DFT results

Formula, Symmetry, System, Method, Result
Al7C3N3, P63mc, -, HSE06, calculated band gap 1.24 eV
Lu4Ga12H, C2/m, ISPIN = 1, r2SCAN, volume 17.3 Å³/atom
Mg2Rh2Hg, Cmcm, -, LDA, shear modulus 47 GPa; Young's modulus 127 GPa
magnesium metasilicate (MgSiO3), P-1, -, r2SCAN, net magnetic moment 0.00 μB/atom